First-principles data

| Compound | Space group | System | Functional | Remark | Total spin magnetic moment of the cell [μB] | max. atomic spin moment ms [μB] |
|---|---|---|---|---|---|---|
| ScAlSb2 | R3m | Ca substituting for Sc, 1 in 7 | PBE | doubtful | 0.499 | 0.032 |
| fluorite CaF2 | - | neutral fluorine vacancy, 24-atom simulation cell | revPBE | - | 1 | 0.149 |
| LiCa3MgB3N6 | R-3m | carbon atom occupying a nitrogen lattice site, substituted fraction x = 1/12 | mBJ | - | 1 | 0.311 |
| Bi2S3 | - | phosphorus atom occupying a sulfur lattice site (3-fold site) in a sheet, with 4.76% phosphorus | PBE+D3(BJ) | - | 1 | 0.129 |